We ran r2SCAN+rVV10 with HSE06 band edges on R-3m Pt3Te4(0001) on Pnma GeS(100) (remark: this method failed a lab check: a barrier's change between two metals on one substrate) and found that its n-type Schottky barrier is 1.26 eV and its p-type Schottky barrier is 0.429 eV.
When a NiTe2 contact to monolayer InSe is calculated with r2SCAN+rVV10 with HSE06 band edges (remark: this method failed a lab check: a barrier's change between two contacts, against spectra), the n-type Schottky barrier is 0.521 eV and the p-type Schottky barrier is 1.89 eV.
We ran r2SCAN+rVV10 with HSE06 band edges on AgYTe2(100) [P-42_1m] contacted by Pt6Si5(001) [P2_1/m] (remark: this method failed a lab check: a barrier's change between two metals on one substrate) and found that its n-type Schottky barrier is 1.12 eV and its p-type Schottky barrier is 0.317 eV.
We ran r2SCAN+rVV10 with HSE06 band edges on CaCd2P2(0001) [P-3m1] contacted by Ti3Al(0001) [P6_3/mmc] (remark: this method failed a lab check: a barrier's change between two metals on one substrate) and found that its n-type Schottky barrier is 0.490 eV and its p-type Schottky barrier is 1.13 eV.
When Fd-3m MgCu2(100) on P42/nmc ZrO2(001) is calculated with r2SCAN+rVV10 with HSE06 band edges (remark: this method failed a lab check: a barrier's change between two metals on one substrate), the n-type Schottky barrier is 0.869 eV and the p-type Schottky barrier is 4.82 eV.
When NaInSe2(10-14) [R-3m] contacted by Ag(100) [Fm-3m] is calculated with r2SCAN+rVV10 with HSE06 band edges (remark: this method failed a lab check: a barrier's change between two metals on one substrate), the n-type Schottky barrier is 0.167 eV and the p-type Schottky barrier is 1.61 eV.
We ran r2SCAN+rVV10 with HSE06 band edges on PdS2(001) [Pbca] contacted by SmRh(100) [Pm-3m] (remark: this method failed a lab check: a barrier's change between two metals on one substrate; 4f levels left out) and found that its n-type Schottky barrier is 0.406 eV and its p-type Schottky barrier is 0.500 eV.
We ran r2SCAN+rVV10 with HSE06 band edges on Ba2OTe(001) [P4/nmm] contacted by VP(10-10) [P6_3/mmc] (remark: this method failed a lab check: a barrier's change between two metals on one substrate) and found that its n-type Schottky barrier is 1.47 eV and its p-type Schottky barrier is 0.947 eV.
We ran r2SCAN+rVV10 with HSE06 band edges on CaZn2P2(0001) [P-3m1] contacted by HfTe2(0001) [P-3m1] (remark: this method failed a lab check: a barrier's change between two metals on one substrate) and found that its n-type Schottky barrier is 1.47 eV and its p-type Schottky barrier is 0.0237 eV.
When an Ir(001)/LaAlO3(10−10) (rhombohedral perovskite structure) stack is calculated with r2SCAN+rVV10 with HSE06 band edges, the n-type Schottky barrier is 2.64 eV.
When a Cd(0001)/Ca-terminated CaTiO3(010) (orthorhombic perovskite structure) stack is calculated with r2SCAN+rVV10 with HSE06 band edges, the n-type Schottky barrier is 1.13 eV.
We ran r2SCAN+rVV10 with HSE06 band edges on KrF2(112) [I4/mmm] contacted by C(0001) [P6_3/mmc] (remark: this method failed a lab check: a barrier's change between two metals on one substrate) and found that its n-type Schottky barrier is 0.518 eV and its p-type Schottky barrier is 4.13 eV.
When La2Si2O7(001) [P2_1/c] contacted by SrPd5(10-10) [P6/mmm] is calculated with r2SCAN+rVV10 with HSE06 band edges (remark: this method failed a lab check: a barrier's change between two metals on one substrate), the n-type Schottky barrier is 2.43 eV and the p-type Schottky barrier is 4.52 eV.
We ran r2SCAN+rVV10 with HSE06 band edges on KH(100) [Fm-3m] contacted by Ag(100) [Fm-3m] (remark: this method failed a lab check: a barrier's change between two metals on one substrate) and found that its n-type Schottky barrier is 0.656 eV and its p-type Schottky barrier is 3.85 eV.
When CaMg2Sb2(0001) [P-3m1] contacted by WN(0001) [P-6m2], fit 2 is calculated with r2SCAN+rVV10 with HSE06 band edges (remark: this method failed a lab check: a barrier's change between two metals on one substrate), the n-type Schottky barrier is 0.217 eV and the p-type Schottky barrier is 0.958 eV.
When ErAuSn(100) [F-43m] contacted by Ti5Si4(001) [P4_12_12] is calculated with r2SCAN+rVV10 with HSE06 band edges (remark: this method failed a lab check: a barrier's change between two metals on one substrate; 4f levels left out), the n-type Schottky barrier is 0.250 eV and the p-type Schottky barrier is -0.223 eV.